intermetallic Ta2V3Sn in #194 by r2SCAN → Ta 5d contribution to N(E_F) in states per eV per Ta atom 1.03, V 3d contribution to N(E_F) in states per eV per V atom 1.48, Sn 5s contribution to N(E_F) in states per eV per Sn atom 0.049, Sn 5p contribution to N(E_F) in states per eV per Sn atom 0.21
YPdAl6 in P4/mmm by r2SCAN → Y 4d contribution to N(E_F) in states per eV per Y atom 0.34, Pd 4d contribution to N(E_F) in states per eV per Pd atom 0.041, Al 3p contribution to N(E_F) in states per eV per Al atom 0.16
intermetallic WRuPd in #63 by r2SCAN → W 5d contribution to N(E_F) in states per eV per W atom 0.81, Ru 4d contribution to N(E_F) in states per eV per Ru atom 0.81, Pd 4d contribution to N(E_F) in states per eV per Pd atom 0.33
intermetallic LaMg2Ag4 in #139 by r2SCAN → La 5d contribution to N(E_F) in states per eV per La atom 1.43, La 4f contribution to N(E_F) in states per eV per La atom 0.16, Ag 4d contribution to N(E_F) in states per eV per Ag atom 0.039
Pd13Bi3 in Amm2 by r2SCAN → Pd 4d contribution to N(E_F) in states per eV per Pd atom 0.35, Bi 6s contribution to N(E_F) in states per eV per Bi atom 0.059, Bi 6p contribution to N(E_F) in states per eV per Bi atom 0.33
Ce5Si3 in P63/mcm by r2SCAN → Ce 5d contribution to N(E_F) in states per eV per Ce atom 0.49, Ce 4f contribution to N(E_F) in states per eV per Ce atom 1.19, Si 3p contribution to N(E_F) in states per eV per Si atom 0.12
intermetallic Rh7Pt3 in #12 by r2SCAN → Rh 4d contribution to N(E_F) in states per eV per Rh atom 1.60, Pt 5d contribution to N(E_F) in states per eV per Pt atom 1.11
Ca2Pt3Si in R-3m by r2SCAN → Ca 3d contribution to N(E_F) in states per eV per Ca atom 0.33, Pt 5d contribution to N(E_F) in states per eV per Pt atom 0.23, Si 3p contribution to N(E_F) in states per eV per Si atom 0.44
intermetallic Fe2Pd4Pt3 in #12 by r2SCAN → Fe 3d contribution to N(E_F) in states per eV per Fe atom 0.84, Pd 4d contribution to N(E_F) in states per eV per Pd atom 0.60, Pt 5d contribution to N(E_F) in states per eV per Pt atom 0.67
NpCd11 in Pm-3m by r2SCAN → Np 6d contribution to N(E_F) in states per eV per Np atom 0.66, Np 5f contribution to N(E_F) in states per eV per Np atom 0.34, Cd 4d contribution to N(E_F) in states per eV per Cd atom 0.004
intermetallic V3Cr2Ru in #123 by r2SCAN → V 3d contribution to N(E_F) in states per eV per V atom 0.47, Cr 3d contribution to N(E_F) in states per eV per Cr atom 0.28, Ru 4d contribution to N(E_F) in states per eV per Ru atom 0.20
intermetallic Yb2Co3Ga9 in #63 by r2SCAN → Yb 5d contribution to N(E_F) in states per eV per Yb atom 0.51, Yb 4f contribution to N(E_F) in states per eV per Yb atom 1.23, Co 3d contribution to N(E_F) in states per eV per Co atom 0.97, Ga 4s contribution to N(E_F) in states per eV per Ga atom 0.029, Ga 4p contribution to N(E_F) in states per eV per Ga atom 0.24